[PBE] ordered In₀.₇₅Al₀.₂₅N [P3m1, No. 156]: a-axis length = 3.463 Å, lattice parameter c = 11.33 Å
[PBEsol] In₄Ga₂P₃As₃ [P3m1, No. 156], Si atom occupying a P lattice site (Si_{P}) (site 2 of 3), 1 out of 9: a-axis length = 4.133 Å, lattice parameter c = 20.31 Å, doped-site bond distance d_avg, averaged over the 4 nearest neighbours = 2.490 Å, lattice volume change on a per-atom basis = 0.329 %
[r2SCAN] Sc₂GaAlO₆ [Cm, No. 8]: a-axis length = 11.80 Å, b-axis length = 3.055 Å, lattice parameter c = 6.359 Å, angle β between the conventional lattice vectors a and c = 106.9 °
[LDA] Cd₃S₂Te [P3m1, No. 156], ε_biaxial = -3%, strain plane (0001) in the ordered-cell basis: a-axis length = 4.100 Å, lattice parameter c = 10.71 Å
[r2SCAN] InSe, Ga substituting for In in a sheet, 1 in 16: a-axis length = 4.038 Å, b-axis length = 11.06 Å, thickness t measured between outermost atomic centres = 3.392 Å, doped-site bond distance d_avg, averaged over the 4 nearest neighbours = 2.525 Å, ΔA_atom/A_atom = -1.160 %
[PBEsol] Ta₅TiC₆ [Cmmm, No. 65], Ge atom occupying a C lattice site (Ge_{C}) (site 1 of 4), 16.7% Ge doping: a-axis length = 4.369 Å, b-axis length = 17.08 Å, lattice parameter c = 4.372 Å, doped-site bond distance d_avg, averaged over the 6 nearest neighbours = 2.786 Å, lattice volume change on a per-atom basis = 25.69 %
[r2SCAN] rhombohedral CsGeCl3 [R3m]: a-axis length = 7.672 Å, lattice parameter c = 9.447 Å, density ρ = 3.227 g/cc, nearest-neighbor distance averaged over all atoms = 2.669 Å, average distance from Cl to the nearest atom = 2.375 Å [experimental value: CsGeCl3 (hexagonal): density 3.15 g/cm³ (298 K)]
[r2SCAN] LaSi2NbO8 [I-4m2]: a-axis length = 6.889 Å, lattice parameter c = 5.997 Å
[r2SCAN] cubic cesium zirconium iodide: a-axis length = 11.82 Å [experimental value: a = 11.613 Å (K2PtCl6 type)]
[PBEsol] TaS₂ (tantalum disulfide), 2D form: a-axis length = 3.297 Å, nearest-neighbor distance averaged over all atoms = 2.460 Å, thickness t measured between outermost atomic centres = 3.118 Å, average bond length from S to its 3 closest atoms = 2.460 Å
[PBEsol] ordered Si₀.₅Ge₀.₂₅Sn₀.₂₅ [P3m1, No. 156]: a-axis length = 4.044 Å, lattice parameter c = 6.745 Å
[PBEsol] LiRh [P6̄m2, No. 187]: a-axis length = 2.636 Å, lattice parameter c = 4.355 Å, density ρ = 6.963 g/cc, nearest-neighbor distance averaged over all atoms = 2.636 Å, separation of the closest pair of atoms = 2.636 Å [experimental value: a = 2.649, c = 4.359 Å (LiRh type)]